gallium zinc oxide (amorphous, 1 Ga per 1 Zn), O atom (bonded to 1 Ga and 2 Zn; 3.12 Å from the defect) at an O vacancy (charge 0; the missing O was bonded to 2 Ga and 2 Zn; nearest metals Zn at 1.7 Å, Ga at 1.8 Å, Ga at 1.8 Å, Zn at 2.6 Å and Zn at 3.1 Å) by r²SCAN (remark: not checked against measurements; a learned potential made the glass; with the core hole its sign may differ) -> initial-state O 1s core-level shift (CLS) from the mean O binding energy in the defect-free film -0.62 eV, defect-induced initial-state shift in the O 1s binding energy of the same atom -0.26 eV
a-In–Ga–Zn–O with cation ratio In:Ga:Zn = 3:1:2, O atom (bonded to 3 In and 1 Zn; 3.67 Å from the defect) at interstitial H (charge +1; as a hydroxyl; nearest metals In at 2.4 Å, In at 2.6 Å, In at 2.8 Å, In at 2.9 Å and In at 3.4 Å) by r²SCAN (remark: not checked against measurements; a learned potential made the glass; without the cell's charged background, about 0.2 eV higher per unit of positive charge; with the core hole its sign may differ) -> initial-state O 1s core-level shift (CLS) from the mean O binding energy in the defect-free film 0.19 eV, defect-induced initial-state shift in the O 1s binding energy of the same atom 0.04 eV